Computed values

[HSEsol] GeSi6 (space group C2): formation energy = 0.0 eV/atom
[r2SCAN] TaPd8Cu6 (space group No. 162): density = 11.30 g/cm³, energy above competing phases = 142 meV/atom, cohesive energy = 4.36 eV/atom, states at Fermi level = 0.66 per eV per atom
[r2SCAN] LiCu3 (space group No. 221): formation energy = 0.0 eV/atom
[HSE06] CoInGaO4 (space group P2/m): computed band gap = 2.1 eV